{"compound": "gas-phase dissociative ionization e⁻ + NMe2Pr → CH2NMe2 + C2H5⁺ + 2 e⁻", "system": "parent molecule: N,N-dimethylpropylamine", "method": "PBE0-D3(BJ)//ωB97X-D3(BJ)", "thermochemical threshold energy at 0 K [eV]": 11.36}
{"compound": "electron-impact ion-pair formation from gas-phase ZnCl(NSi2H6) yielding ZnCl⁻ and rearranged NSi2H6⁺", "method": "B2GP-PLYP-D3(BJ)//ωB97X-D3(BJ)", "remark": "not checked against measurements", "thermochemical threshold energy at 0 K [eV]": 7.54}
{"compound": "process GaHI2(g) + e⁻ → GaHI(g) + I⁺(g) + 2e⁻", "method": "B2GP-PLYP-D3(BJ)//ωB97X-D3(BJ)", "remark": "not checked against measurements", "thermochemical threshold energy at 0 K [eV]": 13.33}
{"compound": "dissociative ionisation of gas-phase N2F4 by electron impact, giving NF2⁺, neutral NF2 and 2 outgoing electrons", "system": "parent molecule: tetrafluorohydrazine", "method": "r2SCAN-D4//ωB97X-D3(BJ)", "thermochemical threshold energy at 0 K [eV]": 12.26}
{"compound": "the gas-phase dissociative electron attachment e⁻ + TiCl2(NMe2)2 → TiCl(NMe2)2 + Cl⁻", "method": "r2SCAN-D4//ωB97X-D3(BJ)", "remark": "not checked against measurements", "thermochemical threshold energy at 0 K [eV]": 1.17}
{"compound": "gas-phase dissociative ionization e⁻ + TiCl(OEt) → TiCl⁺ + OEt + 2 e⁻", "method": "CCSD(T)//ωB97X-D3(BJ)", "remark": "not checked against measurements; a structure keeps a stray imaginary mode", "thermochemical threshold energy at 0 K [eV]": 12.13}
{"compound": "gas-phase dissociative electron attachment e⁻ + ZnCl(acac) → ZnCl + acac⁻", "system": "acac: acetylacetonato", "method": "ωB97M-V//ωB97X-D3(BJ)", "remark": "not checked against measurements", "thermochemical threshold energy at 0 K [eV]": 1.42}
{"compound": "the gas-phase dissociative ionization e⁻ + BMe2F → BMeF⁺ + CH3 + 2 e⁻", "method": "B2GP-PLYP-D3(BJ)//ωB97X-D3(BJ)", "remark": "not checked against measurements", "thermochemical threshold energy at 0 K [eV]": 11.33}
{"compound": "gas-phase dissociative electron attachment e⁻ + c-C4F8 → c-C4F7 + F⁻", "system": "parent molecule: octafluorocyclobutane", "method": "B2GP-PLYP-D3(BJ)//ωB97X-D3(BJ)", "remark": "not checked against measurements", "thermochemical threshold energy at 0 K [eV]": 1.42}
{"compound": "gas-phase ion-pair dissociation e⁻ + WClBr3 → WClBr2⁺ + Br⁻ + e⁻", "method": "B2GP-PLYP-D3(BJ)//ωB97X-D3(BJ)", "remark": "not checked against measurements; a ground state's spin is unsure", "thermochemical threshold energy at 0 K [eV]": 8.11}
{"compound": "gas-phase ion-pair formation e⁻ + SiCpF2 → SiF2⁻ + Cp⁺ + e⁻", "method": "ωB97M-V//ωB97X-D3(BJ)", "remark": "not checked against measurements", "thermochemical threshold energy at 0 K [eV]": 8.93}
{"compound": "the gas-phase dissociative ionization e⁻ + Sn(OMe) → Sn + OCH3⁺ (rearranged) + 2 e⁻", "method": "PBE0-D3(BJ)//ωB97X-D3(BJ)", "remark": "not checked against measurements; an atom's spin-orbit lowering may be too small", "thermochemical threshold energy at 0 K [eV]": 10.36}
{"compound": "gas-phase ion-pair dissociation e⁻ + AlH3(OH2) → AlH2(OH2)⁺ + H⁻ + e⁻", "method": "r2SCAN-D4//ωB97X-D3(BJ)", "remark": "not checked against measurements", "thermochemical threshold energy at 0 K [eV]": 8.62}
{"compound": "polar dissociation of an isolated HfCl(OH)2 molecule to HfCl(OH)⁺ and OH⁻ by electron impact", "method": "ωB97M-V//ωB97X-D3(BJ)", "remark": "not checked against measurements", "thermochemical threshold energy at 0 K [eV]": 10.91}
{"compound": "gas-phase dissociative ionization e⁻ + Hf(MeCp)2 → Hf(MeCp)⁺ + MeCp + 2 e⁻", "method": "B2GP-PLYP-D3(BJ)//ωB97X-D3(BJ)", "remark": "not checked against measurements; a ground state's spin is unsure", "thermochemical threshold energy at 0 K [eV]": 10.56}
{"compound": "the gas-phase ion-pair formation e⁻ + GeMe3(OPh) → GeMe3⁺ + OPh⁻ + e⁻", "method": "r2SCAN-D4//ωB97X-D3(BJ)", "remark": "not checked against measurements", "thermochemical threshold energy at 0 K [eV]": 7.34}
{"compound": "dissociative electron attachment to gas-phase MgH(OH) yielding Mg(OH)⁻ + H", "method": "r2SCAN-D4//ωB97X-D3(BJ)", "remark": "not checked against measurements", "thermochemical threshold energy at 0 K [eV]": 1.83}
{"compound": "gas-phase dissociative ionization e⁻ + MgCl(OSiMe3) → Mg(OSiMe3) + Cl⁺ + 2 e⁻", "method": "r2SCAN-D4//ωB97X-D3(BJ)", "remark": "not checked against measurements", "thermochemical threshold energy at 0 K [eV]": 17.75}
{"compound": "the gas-phase dissociative ionization e⁻ + IrOBr4 → IrBr4⁺ + O + 2 e⁻", "method": "CCSD(T)//ωB97X-D3(BJ)", "remark": "not checked against measurements; some of this molecule's thresholds have a large triples correction", "thermochemical threshold energy at 0 K [eV]": 11.87}
{"compound": "gas-phase dissociative electron attachment e⁻ + SeMe(NCO) → Se(NCO)⁻ + CH3", "method": "PBE0-D3(BJ)//ωB97X-D3(BJ)", "remark": "not checked against measurements", "thermochemical threshold energy at 0 K [eV]": 0.06}
{"compound": "the gas-phase ion-pair formation e⁻ + SeF5 → SeF4⁺ + F⁻ + e⁻", "method": "CCSD(T)//ωB97X-D3(BJ)", "remark": "not checked against measurements", "thermochemical threshold energy at 0 K [eV]": 10.32}
{"compound": "dissociative electron attachment to gas-phase RuO2H yielding RuO2⁻ + H", "method": "PBE0-D3(BJ)//ωB97X-D3(BJ)", "remark": "not checked against measurements", "thermochemical threshold energy at 0 K [eV]": 0.33}
{"compound": "gas-phase ion-pair formation e⁻ + AlH(iPr) → AlH⁻ + iPr⁺ + e⁻", "method": "r2SCAN-D4//ωB97X-D3(BJ)", "remark": "not checked against measurements", "thermochemical threshold energy at 0 K [eV]": 8.61}
{"compound": "the gas-phase dissociative electron attachment e⁻ + ScMe2(OH) → ScMe2⁻ + OH", "method": "r2SCAN-D4//ωB97X-D3(BJ)", "remark": "not checked against measurements", "thermochemical threshold energy at 0 K [eV]": 4.63}
{"compound": "gas-phase dissociative ionization e⁻ + SiCl3(OtBu) → SiCl2(OtBu) + Cl⁺ + 2 e⁻", "method": "r2SCAN-D4//ωB97X-D3(BJ)", "remark": "not checked against measurements", "thermochemical threshold energy at 0 K [eV]": 17.69}
{"compound": "gas-phase DEA pathway from SiF(OH) to the fragment anion OH⁻ and its neutral counterpart SiF", "method": "ωB97M-V//ωB97X-D3(BJ)", "remark": "not checked against measurements", "thermochemical threshold energy at 0 K [eV]": 3.85}
{"compound": "the gas-phase dissociative electron attachment e⁻ + BuPO3H2 → CH3CH2CH2CH2P(O)OH + OH⁻", "system": "parent molecule: butylphosphonic acid", "method": "CCSD(T)//ωB97X-D3(BJ)", "remark": "not checked against measurements", "thermochemical threshold energy at 0 K [eV]": 3.37}
{"compound": "reaction CH2FCH2F(g) + e⁻ → CH2FCH2⁻(g, weakly bound fragment complex) + F(g)", "system": "parent molecule: 1,2-difluoroethane", "method": "ωB97M-V//ωB97X-D3(BJ)", "remark": "not checked against measurements", "thermochemical threshold energy at 0 K [eV]": 2.99}
{"compound": "the gas-phase dissociative ionization e⁻ + TiCl(OMe) → Ti(OMe)⁺ + Cl + 2 e⁻", "method": "CCSD(T)//ωB97X-D3(BJ)", "remark": "not checked against measurements", "thermochemical threshold energy at 0 K [eV]": 11.44}
{"compound": "dissociative electron attachment to gas-phase PdCl2 yielding PdCl⁻ + Cl", "method": "PBE0-D3(BJ)//ωB97X-D3(BJ)", "remark": "not checked against measurements", "thermochemical threshold energy at 0 K [eV]": 0.48}
{"compound": "gas-phase dissociative ionization e⁻ + SnMe3(NHMe) → SnMe3 + NHMe⁺ (rearranged) + 2 e⁻", "method": "r2SCAN-D4//ωB97X-D3(BJ)", "remark": "not checked against measurements", "thermochemical threshold energy at 0 K [eV]": 8.88}
{"compound": "gas-phase dissociative ionization e⁻ + HfEt(NMe2)3 → Hf(NMe2)3 + C2H5⁺ + 2 e⁻", "method": "r2SCAN-D4//ωB97X-D3(BJ)", "remark": "not checked against measurements", "thermochemical threshold energy at 0 K [eV]": 11.23}